Calculated properties

Calculations on Ca2Ga3 [Immm] with DFT (r2SCAN) yield an E_f of -0.48 eV atom⁻¹.
With PBEsol+SOC, we obtain for Fe2Pt3Ni [C2/m] a DOS within ~0.2 eV of EF of 0.931 states/eV per atom, a maximum local spin moment of 3.054 μB and a highest atom-resolved orbital moment mL in absolute value of 0.076 μB.
With r²SCAN+D3(BJ)-ATM, we obtain for MgLa2HfO6 [C2/m] (remark: doubtful) a hole conductivity effective mass (directional harmonic mean) of 1.106 mₑ.
Calculations on ordered PbSi0.5Ge1.5 [Cm] with DFT-PBEsol (remark: without LO-TO splitting) yield a maximum zone-center phonon frequency (no LO-TO splitting) of 359 cm^-1.
With hybrid DFT (HSE06), we obtain for Mg4Ga4P3N [I4mm] an E_f of -0.32 eV atom⁻¹.
Calculations on ordered Rb0.5Na0.5AgTe [P-3m1] with B1WC yield a calculated direct gap Eg,dir of 1.382 eV.
Calculations on stannite Cu2CdSnTe4 (uniaxial [100] strain of +1.5%) with r²SCAN+rVV10 yield an energy relative to the unstrained structure of 0.739 meV atom⁻¹ and a σ (uniaxial, tension positive) of 0.538 GPa.
Calculations on Ga2B4As3Bi3 [P3m1] with DFT (r2SCAN) yield a softest optical mode frequency at q = 0 (negative if unstable) of 40.45 cm^-1.
With DFT (r2SCAN), we obtain for EuGe2-type BaSi2 ((0001) plane strained biaxially by -0.75%) an out-of-plane strain ε⊥ for the (0001) orientation of 0.529 %.
With DFT-PBEsol, we obtain for Sr2AuSb [Amm2] an E_f of -0.87 eV atom⁻¹.
Calculations on In3P2Sb [P-4m2] with DFT (r2SCAN) yield a softest optical mode frequency at q = 0 (negative if unstable) of 32.63 cm^-1.
With hybrid DFT (HSE06), we obtain for InO [I4/mmm] a calculated electronic band gap of 1.63 eV.
With r²SCAN+rVV10, we obtain for Ni2TaPO7 [Cm] (remark: not the ground state) an E_f of -2.16 eV atom⁻¹.
Calculations on CaZrPt2Al [I-4m2] with PET-OMAD-S (machine-learned potential) yield a softest optical mode frequency at q = 0 (negative if unstable) of 87.88 cm^-1.
With WC, we obtain for KNaLiVSe4 [I-4] an E_f of -0.92 eV atom⁻¹.
With DFT (r2SCAN), we obtain for ordered Sn0.4Ge0.6S0.4Te0.6 [Cm] (uniaxial [100] strain of +0.5%) a cell volume per atom of 27.4 Å³/atom.
With DFT (r2SCAN), we obtain for Sc3GaO [Pm-3m] (lattice parameters set to Sc3AlO values) (remark: without LO-TO splitting) a maximum zone-center phonon frequency (no LO-TO splitting) of 498 cm^-1.
Calculations on RuSn2 [I4/mcm] ((100) plane strained biaxially by -1.6%) with r²SCAN-L yield a DOS within ~0.2 eV of EF of 0.649 states/eV per atom.
With r²SCAN-L, we obtain for Ag4Cu [Fmmm] a DOS within ~0.4 eV of EF of 0.261 states/eV per atom.
With DFT-PBEsol, we obtain for Sr2SnO3F2 [P4/nmm] a cell volume per atom of 15.1 Å³/atom.
With RPA@r²SCAN, we obtain for NaGaGeO4 [I-4] an E_f of -2.04 eV atom⁻¹.
Calculations on wurtzite MgTe with M06-HF yield a calculated direct gap Eg,dir of 7.506 eV. In experiments on it, the band gap is 3.49 eV (β, wurtzite, direct).
With DFT (LDA), we obtain for B4 MgSe ((10-10) plane strained biaxially by +2.4%) a cell volume per atom of 26.4 Å³/atom.
Calculations on PtAl3 [P-3m1] with DFT-PBEsol yield an electron-phonon resistivity at 300 K of 10.7 μΩ-cm.